Calculated properties

| Compound | Space group | Case | Method | Remark | Result |
|---|---|---|---|---|---|
| zinc-blende ZnTe | - | Ge_{Zn} defect, charge q = 0, n_def = 1×10²⁰ cm⁻³ | r2SCAN + T-matrix and Boltzmann transport | this method missed its lab check | lattice thermal conductivity at 300 K (free paths limited by boundaries to 20 nm) 2.33 W/(m K); lattice thermal conductivity at 300 K (free paths limited by boundaries to 100 nm) 4.06 W/(m K); lattice thermal conductivity at 300 K (free paths limited by boundaries to 1000 nm) 5.93 W/(m K) |
| rhombohedral IGZO | R3m, No. 160 | As_{O} defect, 1×10^20 uncharged defects per cm³, each with 1 unpaired electron, at O positions with 1 Ga and 3 Zn in the first shell, ordered lattice | HSE06 (partly with r2SCAN force constants) + T-matrix and Boltzmann transport | the same calculation in r2SCAN missed its lab check; leaves out scattering by the defect's spin or reorientation; the real, disordered material conducts heat much less well | lattice thermal conductivity at 300 K (perpendicular to c) 15.5 W/(m K); lattice thermal conductivity at 300 K (along c) 10.6 W/(m K) |